α-cristobalite SiO2(101) surface with 4.9 single silanol groups per nm², band of the O-H stretch of OH bonded to Hf and Si (one mode per cell) at the reacting site before the step O-Hf(NEtMe)(OH)2* + H2O → O-Hf(OH)3* + HNEtMe (earlier: Hf(NEtMe)4 binds at O-H and loses NEtMe as HNEtMe, then H2O replaces the grafted group's NEtMe with OH, releasing HNEtMe (twice)), cell area 1.6 nm²
functional: GGA-PBEsol
remark: such values missed their lab check in r2SCAN+rVV10
band position (harmonic approximation): 3537 cm-1